{"compound": "NiCo₂V₃Si₃", "space_group": "P3m1", "system": "neutral silicon vacancy defect (Va_Si) (next to 1 Co and 3 Ni), 36-atom cell, μi = μi(pure element)", "method": "r2SCAN+rVV10", "remark": "doubtful: it includes the strain energy of another functional's geometry", "defect formation energy [eV]": 4.6}
{"compound": "CaAuAs", "space_group": "P63/mmc", "system": "neutral As vacancy, 24-atom cell, from the pure elements", "method": "MACE-MPA-0 (machine-learned potential)", "defect formation energy [eV]": 1.9}
{"compound": "In₃Sc₄N₇", "space_group": "C2/m", "system": "neutral indium vacancy defect (v_In) (site 2 of 2), 42-atom cell, μi = μi(pure element)", "method": "PET-OMat-S (machine-learned potential)", "defect formation energy [eV]": 3.5}
{"compound": "IrPtSi2", "space_group": "Cm", "system": "neutral Pt vacancy (site 3 of 3), 32-atom cell, from the pure elements", "method": "PBE", "remark": "doubtful: it includes the strain energy of another functional's geometry", "defect formation energy [eV]": 2.0}
{"compound": "Be₂KBO₃F₂", "space_group": "R32", "system": "neutral beryllium vacancy defect (v_Be), 36-atom cell, μi = μi(pure element)", "method": "r²SCAN", "defect formation energy [eV]": 10.9}
{"compound": "Al₃GaP₂As₂", "space_group": "P1", "system": "neutral antisite phosphorus on the arsenic sublattice (P_As) (next to 2 Al and 2 Ga), 32-atom cell, μi = μi(pure element)", "method": "PBEsol", "defect formation energy [eV]": -0.2}
{"compound": "VScSi₂", "space_group": "Pmn2₁", "system": "neutral antisite vanadium on the silicon sublattice (next to 4 Sc, 2 Si and 3 V), 32-atom cell, μi = μi(pure element)", "method": "MACE-MPA-0 (machine-learned potential)", "defect formation energy [eV]": 1.6}
{"compound": "Cu2GaAlO4", "space_group": "P-3m1", "system": "neutral Cu vacancy, under -1.2% of biaxial strain in the (0001) plane, 32-atom cell, from the pure elements", "method": "PBE+D3", "remark": "doubtful: it includes the strain energy of another functional's geometry", "defect formation energy [eV]": 1.2}
{"compound": "Mn₂SSe", "space_group": "R3̄m", "system": "neutral sulfur vacancy defect (v_S), 28-atom cell, μi = μi(pure element)", "method": "MACE-MPA-0 (machine-learned potential)", "defect formation energy [eV]": 2.8}
{"compound": "Mn₂IrFe", "space_group": "Fm3̄m", "system": "neutral antisite iridium on the iron sublattice (Ir_Fe), 32-atom cell, μi = μi(pure element)", "method": "PET-OMat-S (machine-learned potential)", "defect formation energy [eV]": -0.5}
{"compound": "Zn₄SSeTe₂", "space_group": "P3m1", "system": "neutral tellurium vacancy defect (v_Te) (site 1 of 2), 32-atom cell, μi = μi(pure element)", "method": "LAK", "remark": "doubtful: it includes the strain energy of another functional's geometry", "defect formation energy [eV]": 3.0}
{"compound": "Bi₂LuO₄Cl", "space_group": "P4/mmm", "system": "neutral antisite bismuth on the lutetium sublattice (Bi_Lu), 32-atom cell, μi = μi(pure element)", "method": "r²SCAN", "remark": "doubtful: it includes the strain energy of another functional's geometry", "defect formation energy [eV]": 7.1}
{"compound": "InVC2", "space_group": "R3m", "system": "neutral F interstitial, 28-atom cell, from the pure elements", "method": "PBE", "remark": "doubtful: it includes the strain energy of another functional's geometry", "defect formation energy [eV]": -0.3}
{"compound": "NiPdGeSi", "space_group": "Pm", "system": "neutral antisite germanium on the palladium sublattice (Ge_Pd) (site 1 of 2), 32-atom cell, μi = μi(pure element)", "method": "PBE", "remark": "doubtful: it includes the strain energy of another functional's geometry", "defect formation energy [eV]": 2.9}
{"compound": "titanium(IV) oxide", "space_group": "Fd3̄m", "system": "neutral oxygen vacancy defect (v_O), 24-atom supercell, O-rich conditions", "method": "r2SCAN+rVV10", "defect formation energy [eV]": 6.3}
{"compound": "palladium diselenide", "space_group": "Pa3̄", "system": "neutral palladium vacancy defect (v_Pd), 24-atom supercell, Pd-rich conditions", "method": "WC", "remark": "doubtful: it includes the strain energy of another functional's geometry", "defect formation energy [eV]": 1.0}
{"compound": "In₄TeSeS₂", "space_group": "P3m1", "system": "neutral tellurium vacancy defect (v_Te), 32-atom cell, μi = μi(pure element)", "method": "PBE+D4", "remark": "doubtful: it includes the strain energy of another functional's geometry", "defect formation energy [eV]": 1.3}
{"compound": "Mg₂RbAsSe", "space_group": "I4̄m2", "system": "neutral arsenic vacancy defect (v_As), -1% biaxial strain in the (001) plane of the ordered structure, 25-atom supercell, referenced to the pure elements", "method": "PBEsol", "defect formation energy [eV]": 2.6}
{"compound": "Al₂GaInN₄", "space_group": "P4̄2m", "system": "neutral antisite gallium on the indium sublattice (Ga_In), 32-atom cell, μi = μi(pure element)", "method": "PBE+D4", "remark": "doubtful: it includes the strain energy of another functional's geometry", "defect formation energy [eV]": -1.5}
{"compound": "Sn₂GeSi₃N₈", "space_group": "Pm", "system": "neutral nitrogen vacancy defect (v_N) (site 2 of 8), 28-atom cell, μi = μi(pure element)", "method": "SevenNet-l3i5 (machine-learned potential)", "defect formation energy [eV]": 2.8}
{"compound": "gallium monoarsenide", "space_group": "Cmc2₁", "system": "neutral arsenic vacancy defect (v_As), As-rich chemical potentials, 32 atoms per supercell, biaxial ε∥ = +1% in (101̄0)", "method": "PBE", "remark": "doubtful: it includes the strain energy of another functional's geometry", "defect formation energy [eV]": 2.7}
{"compound": "AlTh₂H₄", "space_group": "I4/mcm", "system": "neutral aluminum vacancy defect (v_Al), 42-atom cell, μi = μi(pure element)", "method": "PBEsol", "defect formation energy [eV]": 1.9}
{"compound": "GeSb2Se4", "space_group": "R-3m", "system": "neutral Ge-on-Se antisite (next to 3 Ge and 3 Se), 28-atom cell, from the pure elements", "method": "LDA", "remark": "doubtful", "defect formation energy [eV]": 0.3}
{"compound": "InSc₃N₄", "space_group": "I4/mmm", "system": "neutral antisite scandium on the indium sublattice (Sc_In), 32-atom cell, μi = μi(pure element)", "method": "LDA", "remark": "doubtful: it includes the strain energy of another functional's geometry", "defect formation energy [eV]": -5.0}